| Compound | Symmetry | System | Functional | Remark | Result |
|---|---|---|---|---|---|
| amorphous SiO2 with 4.1 Si-CH3 per nm² | - | one impact of a neutral 25 eV Xe atom, incident along the normal, aimed at a point 0.1 Å from the highest Si atom, on a line that passes 1.28 Å from H 1.7 Å above the top and 1.40 Å from C 0.8 Å above the top, slab at 0 K | r2SCAN molecular dynamics | not checked against measurements; the total energy wasn't well conserved; one trajectory, not a mean; a learned potential made the glass | kinetic energy of the reflected xenon atom 1.54 eV; final-to-initial energy ratio of scattered Xe 6.1 % |
| tungsten silicide (WSi2) | I4/mmm, tetragonal | antimony-for-tungsten substitution (Sb(W)) | RPBE on r2SCAN geometries | not checked against measurements; may not be converged with the cell's size | defect formation energy of dissolved Sb, chemical potentials fixed by bulk Sb and bulk W 6.67 eV |